Task: estimate the DD-PBE0 on HSE06 geometries result for Cl on O's site next to Sc on Zr's site in monoclinic ZrO2 in P21/c (charge -1, spin 1/2, on the O site with 3 Zr at a mean 2.09 Å, about C1 symmetry, nucleus: Zr with 7 O at 2.03 to 2.30 Å, 4.0 Å from the atom with the most spin) (remark: hardly checked against measurements for such a metal; the orbital term is left out, and may be large; the isotropic part lacks core polarization).
Answer: axial ⁹¹Zr hyperfine coupling b (A∥ = a + 2b) 0.82 MHz